Simulation summary

At the r2SCAN+rVV10 level, a wurtzite Al₀.₆₇Sc₀.₃₃N(0001) capacitor with short-circuited Pt(111) electrodes (8 cation planes thick, ordered alloy with zigzag chains of the rarer cation, fcc Pt strained to fit the film, abrupt single-domain model, with 1/3 H added for each outermost cation at its top interface, polarized away from the top interface, at the interface that the polarization points away from) (remark: not checked against measurements) shows an areal density of N-H bonds of 3.6 per nm², a shortest length of N-H bonds of 1.05 Å and a mean length of N-H bonds of 1.05 Å.
At the PBEsol level, interstitial Mn in HfO2 (space group Pca21) (in the lowest form on its migration path) (remark: a rival form or path lies close; the supercell may bias an open shell's anisotropy; not checked against measurements) shows a minimum principal component of the elastic dipole tensor for q = 0 (positive = expansive) of 9.1 eV, a P2 (q = 0), elastic dipole tensor eigenvalue with P1 ≤ P2 ≤ P3 (positive for expansion) of 11.6 eV and an elastic dipole tensor, max. principal value (q = 0, > 0 for expansion) of 17.6 eV.
At the r2SCAN+rVV10 level, a bilayer of H-MoSTe (Te-Mo-S from the bottom) on MoSe2 in AbA AcA stacking (stacking written from the bottom layer up, anion sites capitalized, lattice mismatch fully accommodated by strain) (remark: not checked against measurements) shows a relative energy with respect to AbA BaB stacking of 75.71 meV per unit cell, a vdW gap d_vdW (atomic plane to atomic plane) of 4.017 angstrom and a ΔV (top vacuum − bottom vacuum) of -1443.3 mV.
At the HISS level, As on O's site in alpha-quartz SiO2 (space group P3221) (net spin 0 μB at charge +3 and 1 μB at charge +2) (remark: it has rearranged away from the named sites; an unsure charge correction; a lower state was found; such values missed their lab check) shows an Eem for electron capture at q = +3 (vertical, if radiative) of 4.87 eV, an E_abs for electron photoemission to the conduction band from q = +2 (vertical) of 8.95 eV and a vertical photoionisation energy for hole release from charge state +3 of 4.11 eV.